Computed values

The reaction Al(CH3)3(g) → Al(CH3)2* + CH3* (dissociative adsorption) at the two atoms of one dimer (bare Si and bare Si) on otherwise hydrogen-terminated Si(001)-2×1 surface (A_cell = 2.36 nm²) was studied in HSE06-D3(BJ)//r²SCAN+rVV10 (remark: not checked against measurements), where its adsorption energy E_ads of the reactant (negative = exothermic) equals -0.94 eV and its reaction energy relative to the separated reactants equals -2.86 eV. Within RPBE//r²SCAN+rVV10, the reaction OH* + MeSO3H → O3SMe* + H2O (surface group's replacement) on a-SiO2 surface, OH coverage 4.1 nm⁻² (in-plane supercell area 1.45 nm²) (remark: not checked against measurements; one patch of a glass that a learned potential made) is found to have an E_ads before reaction (negative = bound) of -0.27 eV, a ΔE_rxn from the separated reactants to the separated products of 0.00 eV, an overall reaction energy at the best site found, separated reactants to separated products of 0.07 eV, an energy of the adsorbed products relative to the separated reactants, before desorption of -0.22 eV and a desorption energy E_des (gaseous product) of 0.22 eV. Within RPBE//r²SCAN+rVV10, the etch step (*Ge)2(*GeH)Si(OH) + H2O(g) → (*Ge)2Si(OH)2 + *GeH2 (H2O breaking the Si-Ge dimer bond) on Si0.5Ge0.5(100)-(2×1), with one H on each dimer atom (at the Si that starts bonded to O at 1.66, Ge at 2.39, Ge at 2.39 and Ge at 2.46 Å, whose 2.46 Å bond breaks, 1.22 nm² cell) (remark: not checked against measurements; one random arrangement of the alloy) is found to have an adsorption energy E_ads before reaction (negative = exothermic) of -0.17 eV, a reaction energy from separated reactants to product of -0.31 eV and a ΔE_rxn (separated reactants → product, best site found) of -0.36 eV.